Computed values

- free-standing (101) slab of nonpolar orthorhombic (Pbcn) ZrO2 with 8 cation layers, reference cell for hkl: 5.0 × 5.6 × 5.2 Å, adsorbate loading per face: 2 H2O per 41 Å²: one-shot HSE06 on r2SCAN+rVV10 orbitals and geometries (remark: not checked against measurements; the Pbcn crystal isn't quite a minimum; it may have no barrier to the lower form; sensitive to the arrangement of H; only metastable; the k-mesh can miss a band edge) average bulk-based EA of the two surfaces 1.48 eV
- hydroxylated α-cristobalite SiO2(101) (single silanols, 4.9 OH/nm²), surface O atom (bonded to H and Si, and to Mo of the adsorbate; 0.3 Å below the adsorbate-free surface's top heavy atom) beside the adsorbed product of the step O-MoOCl3* + H → O-MoOCl2* + HCl (earlier: MoOCl4 binds at O-H and loses Cl as HCl), adsorbed at an areal density of 0.61/nm²: r2SCAN on r2SCAN+rVV10 geometries (remark: the product may have lower forms) net Bader charge of the oxygen atom in the ground state -1.46 e, O Bader charge (core-hole state, incl. hole charge) -0.90 e